Simulation summary

Calculations on Pb2SnCdTe4 in R3m, rhombohedral (R3m order with 30% unlike pairs) with N12-SX (remark: doubtful: it includes the strain energy of another functional's geometry) yield an energy relative to the ordered R-3m structure of -1.215 meV/atom.

With HSE03, we obtain for Y5Ti3N8 in I4/mmm, tetragonal (C2/m order with 58% unlike pairs) (remark: doubtful: it includes the strain energy of another functional's geometry) an energy relative to the ordered R-3m structure of 81.93 meV/atom.